Calculations on Sr$_3$Pt$_3$Zn [Cmcm] with r2SCAN yield a width of hyperbolic range of 0.00 eV and a mean interband ε2 from 800 to 2500 nm of 28. With r2SCAN, we obtain for Sr$_3$Pd$_3$Ga$_8$ [C2/m] a width of hyperbolic range of 0.00 eV and a mean interband ε2 from 800 to 2500 nm of 48.